Computed values

[rev-vdW-DF2] tetragonal In1 N2 Y1 (P4/mmm), neutral yttrium interstitial, 32-atom cell, from the pure elements (remark: doubtful: it includes the strain energy of another functional's geometry): formation enthalpy = 2.1 eV